Calculated properties

Task: estimate the r2SCAN result for Ga₂Pt₂MgCa (space group P3̄m1).
Answer: 400–700 nm absorption cross section per volume of a sphere in water in the small-particle limit 29 μm²/μm³ and 700–1350 nm absorption cross section per volume of a sphere in water in the small-particle limit 5.0 μm²/μm³

Q: What does r2SCAN give for RhHf₂As (space group P2₁/m)?
A: The 400–700 nm absorption cross section per volume of a sphere in water in the small-particle limit is 13 μm²/μm³ and the 700–1350 nm absorption cross section per volume of a sphere in water in the small-particle limit is 6.4 μm²/μm³.

Q: What does r2SCAN give for Fe₃MnTa₄ (space group P4/mmm)?
A: The 400–700 nm absorption cross section per volume of a sphere in water in the small-particle limit is 9.2 μm²/μm³ and the 700–1350 nm absorption cross section per volume of a sphere in water in the small-particle limit is 4.2 μm²/μm³.

Task: estimate the r2SCAN result for Al₄Ni₅Fe (space group P4/mmm).
Answer: 400–700 nm absorption cross section per volume of a sphere in water in the small-particle limit 19 μm²/μm³ and 700–1350 nm absorption cross section per volume of a sphere in water in the small-particle limit 7.3 μm²/μm³

Task: estimate the r2SCAN result for Sn₄Zn₃AgSr₂ (space group P4̄m2).
Answer: 400–700 nm absorption cross section per volume of a sphere in water in the small-particle limit 13 μm²/μm³ and 700–1350 nm absorption cross section per volume of a sphere in water in the small-particle limit 6.0 μm²/μm³

Task: estimate the r2SCAN result for Au₂Sr₃Ge₄ (space group C2/m).
Answer: 400–700 nm absorption cross section per volume of a sphere in water in the small-particle limit 14 μm²/μm³ and 700–1350 nm absorption cross section per volume of a sphere in water in the small-particle limit 6.3 μm²/μm³

Q: What does r2SCAN give for Ga₄Ca₅ (space group C2/m)?
A: The 400–700 nm absorption cross section per volume of a sphere in water in the small-particle limit is 27 μm²/μm³ and the 700–1350 nm absorption cross section per volume of a sphere in water in the small-particle limit is 7.1 μm²/μm³.

Task: estimate the r2SCAN result for Ni₅Ce (space group P6/mmm).
Answer: 400–700 nm absorption cross section per volume of a sphere in water in the small-particle limit 13 μm²/μm³ and 700–1350 nm absorption cross section per volume of a sphere in water in the small-particle limit 3.2 μm²/μm³